DFT results

monoclinic Sr2BiMgO6 (P21/c) / r2SCAN / strontium 4d density of states at the Fermi energy per eV per strontium atom: 0.058 / bismuth 6s density of states at the Fermi energy per eV per bismuth atom: 0.005 / bismuth 6p density of states at the Fermi energy per eV per bismuth atom: 0.009 / oxygen 2p density of states at the Fermi energy per eV per oxygen atom: 0.95